First-principles data

Cr2Al3 (space group P4132), (001) surface, 12.9 Å film by r²SCAN (remark: doubtful) -> net magnetization 0.01 μ_B/atom
Ga2In2N3As (space group P3m1, trigonal), Sn-for-As substitution, 1/4 substitution by PBEsol (remark: doubtful) -> mean density of states in a window of roughly ±0.4 eV centred on EF 0.114 states/eV per atom
Ta3ReS6Se2 (space group Cm) by HISS -> mean density of states in a window of roughly ±0.4 eV centred on EF 0.273 states/eV per atom
Hf2B3 (hafnium boride) (space group Cmcm, orthorhombic), (100) surface, slab thickness = 3.4 Å by PBEsol -> calculated band gap 0.00 eV